Computed values

formula, space group, functional, result
AgGe2Zr, "P4/nmm, no. 129", DFT (LDA), volume 17.2 Å³/atom
MgMn3Se2Te2, "P3m1, no. 156", DFT-r2SCAN, volume 29.3 Å³/atom
CaCdOS, "P6_3mc, no. 186", DFT-r2SCAN, volume 19.6 Å³/atom
CoRuSc4, "P4/mmm, no. 123", optPBE-vdW, DOS near EF (about ±0.2 eV) 0.684 states/eV per atom; degree of spin polarisation around EF 5.25 %; largest on-site spin moment 0.816 μB